With r²SCAN, we obtain for B3AlNSb3 in R3m a density of states N(E) averaged over approximately E_F ± 0.2 eV of 0.238 states/eV per atom.